DFT results

We ran r2SCAN on tetragonal CaCoPN in P4/nmm and found that its wavelength of the reflectance dip is 720 nm and its reflectivity at the dip wavelength is 20 %.
We ran r2SCAN on tetragonal SrCaZn in I4mm and found that its average Bader charge of Sr is 1.06 e, its average Bader charge of Ca is 0.97 e and its average Bader charge of Zn is -2.03 e.
When monoclinic Ba3ZnSi2 in P21/c is calculated with r2SCAN, the elastic constant C46 is 1.1 GPa.
When orthorhombic La3BO3N2 in Pnma is calculated with GW (G0W0@r2SCAN), the computed band gap is 2.38 eV.
We ran HSE06 on monoclinic Rb3U2Ge2O11 in P21/c and found that its computed lowest direct bandgap is 3.14 eV.
When rhombohedral SrCrSn(PO4)3 in R-3 is calculated with r2SCAN+U, the number of electrons in occupied 3d states per Cr atom is 4.0, the centre of gravity of the occupied Cr 3d states with respect to the top of the valence band is -1.85 eV, the number of electrons in occupied 5s states per Sn atom is 0.6, the centre of gravity of the occupied Sn 5s states with respect to the top of the valence band is -9.00 eV, the number of electrons in occupied 5p states per Sn atom is 0.9 and the centre of gravity of the occupied Sn 5p states with respect to the top of the valence band is -6.47 eV.
When monoclinic CaIn2F8 in C2/m is calculated with r2SCAN, the hole effective mass at 9° from [101] is 8.1 m_e, the hole effective mass at 18° from [10−1] is 14 m_e and the hole mass along the b-axis is 14 m_e.
We ran r2SCAN on orthorhombic ZrTi2Te in Cmcm and found that its interband ε_2 at 3 eV is 17 and its interband ε_2 at 5 eV is 6.9.
We ran r2SCAN+U on orthorhombic BiMnAlO5 in Pbam and found that its hole effective mass along [001] is 1.6 m_e, its hole mass along the b-axis is 1.8 m_e and its a-axis hole effective mass is 3.2 m_e.
We ran r2SCAN on tetragonal Y2CoRu3Si4 in P-4m2 and found that its unscreened Drude plasma frequency ħω_p is 4.30 eV, its minimum unscreened ħω_p over polarizations is 3.93 eV, its lowest-energy plasmon is 18.39 eV, its solar absorptance at zero transmittance is 47 %, its T_vis of a 10 nm film is 29 % and its spectral width of the hyperbolic regime is 0.00 eV.
When tetragonal Ti3Fe2Cu in P4/mmm is calculated with r2SCAN (remark: metallic, and in good metals electrons carry most of the heat), the Pugh ratio (K/G) is 2.09, the compressional wave velocity is 5.67 km s⁻¹, the transverse wave speed c_T is 3.06 km s⁻¹, the Debye-averaged speed of sound is 3.42 km s⁻¹, the T_Debye is 425 K and the minimal lattice thermal conductivity (k_min) is 1.1 W/m·K.
When rhombohedral Tl8TeI3Cl3 in R-3m is calculated with r2SCAN+rVV10, the principal component of the electric field gradient at the tellurium site is -2.53 ×10²¹ V/m², the η_Q(Te) is 0.00, the principal component of the electric field gradient at the iodine site is 7.62 ×10²¹ V/m², the η_Q(I) is 0.35, the magnitude of e²qQ/h at the I site is 127 MHz and the highest I NQR frequency is 37.1 MHz.
We ran r2SCAN on orthorhombic Sr4Ga3Si in Pmm2 and found that its elastic constant C44 is 23.8 GPa, its elastic constant C55 is 23.9 GPa and its elastic constant C66 is 31.8 GPa.
When tetragonal Cs2KTbF6 in I4/m is calculated with r2SCAN, the ab-plane effective electron mass is 0.47 m_e and the effective mass of electrons along the crystallographic c axis is 0.52 m_e.
We ran HSE06 on triclinic C24H24MnN6O10 in P-1 and found that its computed band gap is 3.32 eV.
We ran r2SCAN on tetragonal SrAuIn6 in P4/mmm and found that its D(E_F) is 0.32 per eV per atom.